DFT results

We ran r2SCAN+SOC on Y4Au4Si3Ge [Cm] (remark: doubtful: it includes the strain energy of another functional's geometry) and found that its mixing energy relative to YAuSi and YAuGe in the P63mc structure is 5.845 meV/atom.